1. bare Ru(0001), surface Ru atom (bonded to H and 9 Ru; level with the adsorbate-free surface's top heavy atom; one of 2 alike) beside reacted MeSH (split into CH3S (on Ru) and H (on Ru)), coverage 0.99 per nm²: r2SCAN+rVV10 (remark: other products may be lower) bond length Ru-H 1.93 Å, shortest bond length Ru-Ru 2.57 Å, longest bond length Ru-Ru 2.74 Å
2. bare (110) face of RuAl, surface Ru atom (bonded to H, 6 Al and 4 Ru, and to C and Hf of the adsorbate; 0.2 Å above the adsorbate-free surface's top heavy atom) beside reacted HfCp(NMe2)3 (split into C11H22HfN3 (on Al and Ru) and H (on Ru)), coverage 1.00 per nm²: r2SCAN+rVV10 (remark: other products may be lower) bond length Ru-H 1.65 Å, shortest bond length Ru-Al 2.56 Å, longest bond length Ru-Al 2.69 Å, shortest bond length Ru-Ru 2.94 Å, longest bond length Ru-Ru 3.11 Å, bond length Ru-C (to the adsorbate) 2.21 Å
3. 0.25 ML O(fcc)/Ir(111)-(2×2), Ru atom (bonded to H and 10 C) of intact adsorbed Ru(EtCp)2, coverage 0.98 per nm²: r2SCAN+rVV10 (remark: partly dissociated, with a bond stretched by over 18%) bond length Ru-H 1.80 Å, shortest bond length Ru-C 2.17 Å, longest bond length Ru-C 2.23 Å, height above the adsorbate-free surface's top heavy atom 2.8 Å